Simulation summary

We ran LDA (VWN) on MoW2GeSi5 (Cm, monoclinic) (remark: doubtful: it includes the strain energy of another functional's geometry) and found that its mixing enthalpy with respect to Cm W3GeSi5 and Cm Mo3GeSi5 is -0.986 meV atom⁻¹.